First-principles data

| formula | case | theory | remark | result |
|---|---|---|---|---|
| amorphous SiO2 with 4.1 OH per 100 Å² of surface | reaction O-H* + HfCl4 → O-HfCl3* + HCl at a full inhibitor layer of 1,2,4-triazole (bound by triazole + OH* → C2H2N3* + H2O; 3.4 per nm²), less one molecule per cell,, 10 Pa gas pressure, 1.45 nm² cell | transition-state theory on optB88-vdW//r2SCAN+rVV10 | not checked against measurements; one patch of a glass that a learned potential made; the slab has a lower form; with estimated vibrations | Arrhenius activation energy at 250 °C, relative to the adsorbed state 0.78 eV; lg(k/s⁻¹) for the reaction starting from the adsorbed state, 250 °C 5.6; log10 of the reverse rate constant in s⁻¹ at 250 °C 5.4; Ea for desorption of the gaseous product (Arrhenius, 250 °C) 0.44 eV; log10(k_des/s⁻¹) of the gaseous product at 250 °C 11.4; log10 of the probability of reaction per gas-surface collision at 250 °C 0.0 |
| amorphous Si3N4 with 4.3 NH2 and 4.3 NH per nm² | reaction N-H* + MoO2Cl2 → N-MoO2Cl* + HCl at a full inhibitor layer of CF3COOH (bound by CF3COOH + NH2* → C2O2F3* + NH3; 3.4 per nm²), less one molecule per cell,, 1.16 nm² cell, gas at 10 Pa | transition-state theory on ωB97M-V//r2SCAN+rVV10 | not checked against measurements; its edge-sharing tetrahedra may be unusually reactive; one patch of a glass that a learned potential made; the slab has a lower form; with estimated vibrations | Arrhenius activation energy at 400 °C, relative to the adsorbed state 1.17 eV; lg(k/s⁻¹) for the reaction starting from the adsorbed state, 400 °C 4.5; log10 of the reverse rate constant in s⁻¹ at 400 °C 12.5; log10 of the probability of reaction per gas-surface collision at 400 °C -6.2 |
| amorphous Al2O3 with 7.2 OH per 100 Å² of surface | reaction O-H* + Mo(NtBu)2(NMe2)2 → O-Mo(NtBu)2(NMe2)* + HNMe2 (Mo(NtBu)2(NMe2)2 = bis(tert-butylimido)bis(dimethylamido)molybdenum) at a full inhibitor layer of acetylacetone (enol) (bound by Hacac + OH* → C5H7O2* + H2O; 3.6 per nm²), 10 Pa gas pressure, 1.11 nm² cell | transition-state theory on ωB97M-V//r2SCAN+rVV10 | not checked against measurements; a surface atom is drawn up, over an unknown barrier; an unconfirmed saddle; crowded by its periodic images; one patch of a glass that a learned potential made; the slab has a lower form; with estimated vibrations | Arrhenius activation energy at 250 °C, relative to the adsorbed state 1.47 eV; lg(k/s⁻¹) for the reaction starting from the adsorbed state, 250 °C -4.1 |
| bare Ru(0001) slab | reaction HfCl4 → HfCl3* + Cl* at a full inhibitor layer of isopropanol (bound by iPrOH → C3H7O* + ½ H2; 3.8 per nm²), 10 Pa gas pressure, 1.57 nm² cell | transition-state theory on optB88-vdW//r2SCAN+rVV10 | not checked against measurements; from a constrained structure, not a true saddle; the inhibitors move aside, over an unknown barrier; the top may be a constrained point on the way into the layer; with estimated vibrations | Arrhenius activation energy at 250 °C, relative to the adsorbed state 0.42 eV; lg(k/s⁻¹) for the reaction starting from the adsorbed state, 250 °C 8.9; log10 of the reverse rate constant in s⁻¹ at 250 °C 0.5; log10 of the probability of reaction per gas-surface collision at 250 °C -4.3 |